Calculated properties

When B4 Lu1 Nb2 (#71) is calculated with isotropic Eliashberg theory in r2SCAN, the r2SCAN-based critical temperature within the isotropic Migdal–Eliashberg formalism is 0.0 K. We ran isotropic Eliashberg theory in r2SCAN on Y2IrGa (P21/m) and found that its r2SCAN-based critical temperature within the isotropic Migdal–Eliashberg formalism is 2.5 K. We ran isotropic Eliashberg theory in r2SCAN on rock-salt yttrium monosulfide (#225) and found that its r2SCAN-based critical temperature within the isotropic Migdal–Eliashberg formalism is 4.4 K. Experimentally, it has a superconducting temperature of 1.9 K (NaCl type, 10% vacancies). We ran isotropic Eliashberg theory in r2SCAN on Hf3 N4 Sc2 (#12) and found that its r2SCAN-based critical temperature within the isotropic Migdal–Eliashberg formalism is 1.9 K. We ran isotropic Eliashberg theory in r2SCAN on Ho3Tl4 (R-3) and found that its r2SCAN-based critical temperature within the isotropic Migdal–Eliashberg formalism is 2.9 K. We ran isotropic Eliashberg theory in r2SCAN on rock-salt ScSe (Fm-3m) and found that its r2SCAN-based critical temperature within the isotropic Migdal–Eliashberg formalism is 10.1 K. When Hf2ZrO (Cc) is calculated with isotropic Eliashberg theory in r2SCAN, the r2SCAN-based critical temperature within the isotropic Migdal–Eliashberg formalism is 0.0 K. We ran isotropic Eliashberg theory in r2SCAN on Ga3 Pr3 Pt8 (#71) and found that its r2SCAN-based critical temperature within the isotropic Migdal–Eliashberg formalism is 2.8 K. When HfTi4N4 (C2/m) is calculated with isotropic Eliashberg theory in r2SCAN, the r2SCAN-based critical temperature within the isotropic Migdal–Eliashberg formalism is 9.0 K. When Ge1 Pd3 Tm4 (#25) is calculated with isotropic Eliashberg theory in r2SCAN, the r2SCAN-based critical temperature within the isotropic Migdal–Eliashberg formalism is 0.5 K. We ran isotropic Eliashberg theory in r2SCAN on B6 Co2 Pr5 (#166) and found that its r2SCAN-based critical temperature within the isotropic Migdal–Eliashberg formalism is 0.0 K. When La4Si2I3 (P-3m1) is calculated with isotropic Eliashberg theory in r2SCAN, the r2SCAN-based critical temperature within the isotropic Migdal–Eliashberg formalism is 0.0 K. We ran isotropic Eliashberg theory in r2SCAN on Ba3 Sn5 (#63) and found that its r2SCAN-based critical temperature within the isotropic Migdal–Eliashberg formalism is 0.7 K. When Ni1 Pd1 Si2 (#26) is calculated with isotropic Eliashberg theory in r2SCAN, the r2SCAN-based critical temperature within the isotropic Migdal–Eliashberg formalism is 0.0 K. When Au2 Sb2 Sr1 (#11) is calculated with isotropic Eliashberg theory in r2SCAN, the r2SCAN-based critical temperature within the isotropic Migdal–Eliashberg formalism is 1.1 K. When Hf1 O1 Zr1 (#14) is calculated with isotropic Eliashberg theory in r2SCAN, the r2SCAN-based critical temperature within the isotropic Migdal–Eliashberg formalism is 0.0 K. We ran isotropic Eliashberg theory in r2SCAN on Hg1 Sb2 (#164) and found that its r2SCAN-based critical temperature within the isotropic Migdal–Eliashberg formalism is 2.4 K. We ran isotropic Eliashberg theory in r2SCAN on C3 N4 Zr8 (#12) and found that its r2SCAN-based critical temperature within the isotropic Migdal–Eliashberg formalism is 0.0 K. When As1 Si1 Ta1 (#129) is calculated with isotropic Eliashberg theory in r2SCAN, the r2SCAN-based critical temperature within the isotropic Migdal–Eliashberg formalism is 0.0 K. When Ga1 N2 Ti4 (#63) is calculated with isotropic Eliashberg theory in r2SCAN, the r2SCAN-based critical temperature within the isotropic Migdal–Eliashberg formalism is 0.0 K. We ran isotropic Eliashberg theory in r2SCAN on Hf1 Si2 Ta3 (#42) and found that its r2SCAN-based critical temperature within the isotropic Migdal–Eliashberg formalism is 0.5 K.